DFT results

Q: What does transition-state theory on r2SCAN+rVV10 give for a single Sn adatom at a triangular-microfacet step edge (B step) on the (111) face of Ir (remark: this method missed its lab check on barriers; the program warned about an electronic state)?
A: The k_terrace per path for hopping (T = 25 °C) is 3.6e+09 s⁻¹, the k_terrace per path for hopping (T = 100 °C) is 1.2e+10 s⁻¹ and the k_terrace per path for hopping (T = 250 °C) is 4.8e+10 s⁻¹.

Task: estimate the transition-state theory on RPBE with PBEsol's prefactor result for a lone Pd adatom at a B-type step edge on the Pd(111) surface (remark: the same calculation in r2SCAN+rVV10 missed its lab check on barriers; the slab's magnetism may be an artefact).
Answer: k_terrace per path for hopping (T = 25 °C) 2.5e+10 s⁻¹ and k_terrace per path for hopping (T = 100 °C) 5.9e+10 s⁻¹

Task: estimate the transition-state theory on r2SCAN+rVV10 result for a lone Sb adatom at a step of W(110) whose edge runs along a close-packed row (remark: this method missed its lab check on barriers; the slab's magnetism may be an artefact).
Answer: k_terrace per path for hopping (T = 25 °C) 1.9 s⁻¹, k_terrace per path for hopping (T = 100 °C) 500 s⁻¹, k_terrace per path for hopping (T = 250 °C) 280000 s⁻¹ and k_terrace per path for hopping (T = 400 °C) 9.6e+06 s⁻¹

Q: What does transition-state theory on r2SCAN+rVV10 with PBEsol's prefactor give for a lone Zr adatom at a step of V(110) whose edge runs along a close-packed row (remark: this method missed its lab check on barriers; the search for paths was incomplete; the program warned about an electronic state; only a scale, as the barrier is under 3 kT)?
A: The k_terrace per path for hopping (T = 250 °C) is 1.3e+11 s⁻¹ and the k_terrace per path for hopping (T = 400 °C) is 2.4e+11 s⁻¹.

Q: What does transition-state theory on PBEsol with r2SCAN+rVV10's prefactor give for a lone Ru adatom at a square-microfaceted A step on Au(111) (remark: the same calculation in r2SCAN+rVV10 missed its lab check on barriers; the adatom is metastable, as it's lower once it enters or rearranges the surface; only a scale, as the barrier is under 3 kT)?
A: The k_terrace per path for hopping (T = 400 °C) is 1.6e+11 s⁻¹.

Task: estimate the transition-state theory on PBEsol result for a lone Ag adatom at a square-microfaceted A step on Pt(111) (remark: the same calculation in r2SCAN+rVV10 missed its lab check on barriers).
Answer: k_terrace per path for hopping (T = 25 °C) 9.8e+09 s⁻¹ and k_terrace per path for hopping (T = 100 °C) 2.7e+10 s⁻¹

Task: estimate the transition-state theory on PBEsol result for a lone Al adatom at a step of Rh(100) whose edge runs along a close-packed row (remark: the same calculation in r2SCAN+rVV10 missed its lab check on barriers).
Answer: k_terrace per path for hopping (T = 25 °C) 7.3e-05 s⁻¹, k_terrace per path for hopping (T = 100 °C) 0.19 s⁻¹, k_terrace per path for hopping (T = 250 °C) 1500 s⁻¹ and k_terrace per path for hopping (T = 400 °C) 220000 s⁻¹

Q: What does transition-state theory on RPBE with r2SCAN+rVV10's prefactor give for a lone In adatom at a step of Mo(110) whose edge runs along a close-packed row (remark: the same calculation in r2SCAN+rVV10 missed its lab check on barriers)?
A: The k_terrace per path for hopping (T = 25 °C) is 1.2e+09 s⁻¹, the k_terrace per path for hopping (T = 100 °C) is 5.4e+09 s⁻¹, the k_terrace per path for hopping (T = 250 °C) is 2.9e+10 s⁻¹ and the k_terrace per path for hopping (T = 400 °C) is 7.3e+10 s⁻¹.

Task: estimate the transition-state theory on PBEsol with r2SCAN+rVV10's prefactor result for a lone Ir adatom at a square-microfaceted A step on Re(0001) (remark: the same calculation in r2SCAN+rVV10 missed its lab check on barriers).
Answer: k_terrace per path for hopping (T = 25 °C) 6.1 s⁻¹, k_terrace per path for hopping (T = 100 °C) 1300 s⁻¹, k_terrace per path for hopping (T = 250 °C) 620000 s⁻¹ and k_terrace per path for hopping (T = 400 °C) 1.9e+07 s⁻¹

Q: What does transition-state theory on RPBE with PBEsol's prefactor give for a single Ag adatom at a triangular-microfacet step edge (B step) on the (0001) face of Hf (remark: the same calculation in r2SCAN+rVV10 missed its lab check on barriers; only a scale, as the barrier is under 3 kT)?
A: The k_terrace per path for hopping (T = 100 °C) is 6.8e+10 s⁻¹, the k_terrace per path for hopping (T = 250 °C) is 1.6e+11 s⁻¹ and the k_terrace per path for hopping (T = 400 °C) is 2.6e+11 s⁻¹.

Task: estimate the transition-state theory on PBEsol result for a lone Ni adatom at a step of Ta(110) whose edge runs along a close-packed row (remark: the same calculation in r2SCAN+rVV10 missed its lab check on barriers).
Answer: k_terrace per path for hopping (T = 25 °C) 2900 s⁻¹, k_terrace per path for hopping (T = 100 °C) 170000 s⁻¹, k_terrace per path for hopping (T = 250 °C) 1.7e+07 s⁻¹ and k_terrace per path for hopping (T = 400 °C) 2.2e+08 s⁻¹

Q: What does transition-state theory on RPBE with r2SCAN+rVV10's prefactor give for a lone Nb adatom at a step of Cu(100) whose edge runs along a close-packed row (remark: the same calculation in r2SCAN+rVV10 missed its lab check on barriers; the adatom is metastable, as it's lower once it enters or rearranges the surface; functionals disagree on its spin)?
A: The k_terrace per path for hopping (T = 25 °C) is 2000 s⁻¹, the k_terrace per path for hopping (T = 100 °C) is 140000 s⁻¹, the k_terrace per path for hopping (T = 250 °C) is 1.7e+07 s⁻¹ and the k_terrace per path for hopping (T = 400 °C) is 2.5e+08 s⁻¹.